DFT results

Calculations on YNi2Zn (P63/mmc) with PBEsol yield a resistivity ρ at 300 K of 18.1 micro-ohm cm.

Calculations on LaMg2Pt2 (I4/mmm) with PBEsol yield a resistivity ρ at 300 K of 13.9 micro-ohm cm.